At the TM level, the (10-10) surface of Pt [P63/mmc] (9.5 Å film) shows a density of states N(E) averaged over approximately E_F ± 0.4 eV of 1.203 states/eV per atom.
At the DFT-PBEsol level, a free-standing 2D crystal of Ta2Mo3S10 (remark: doubtful: it relaxed to a cell whose proportions differ from the given one's by over 8%) shows an E_vac − E_F of 5.9 eV.
At the DFT-PBEsol level, Nb2RhAu2 [Immm] shows a density of states N(E) averaged over approximately E_F ± 0.4 eV of 0.706 states/eV per atom.
According to r2SCAN+D3(BJ), a Se atom occupying an As lattice site (Se_As) (site 1 of 5) in As5Te7I [#1] (site fraction 1/10) has a substitution energy of 0.6 eV.
According to DFT-PBEsol, Fe2Co [#187] has a lattice constant a of 2.426 Å and a c-axis length of 11.57 Å.
According to HSE06@PBE, a free-standing 2D crystal of HfSn2S6 [#12] (1-layer) has a computed lowest direct bandgap of 2.457 eV.
According to BLYP, K3CrH6 (110) [#225] (8.9-Å-thick slab) has a CBM depth below vacuum of 1.4 eV.
At the DFT-PBEsol level, Rh3S8 [#148] shows a formation enthalpy of -0.5 eV per atom.
At the DFT-r2SCAN level, Ba2MgBi2 (110) [#36] (4.8-Å-thick slab) shows a specific surface energy of 0.5 J m-2.
At the DFT-HSE06 level, Ti6W3Co2Ni [#65] (remark: doubtful: the cells may be in different spin or electronic states, so their differences needn't come from the stated change) shows a density of states N(E) averaged over approximately E_F ± 0.4 eV of 0.624 states/eV per atom, a G_Hill of 53.88 GPa and an E_VRH of 147.8 GPa.
According to HSEsol, In substituting for Nb (site 1 of 2) in Nb2W3Si3C8 [P3m1] (12.5% In) has a density of states N(E) averaged over approximately E_F ± 0.4 eV of 0.322 states/eV per atom.
According to r2SCAN+SOC, a Zr atom occupying a La lattice site (Zr_La) (next to 4 Ag, 6 La and 4 Mg) in Mg2La3Ag [#12] (site fraction 1/12) has a density of states N(E) averaged over approximately E_F ± 0.4 eV of 0.997 states/eV per atom.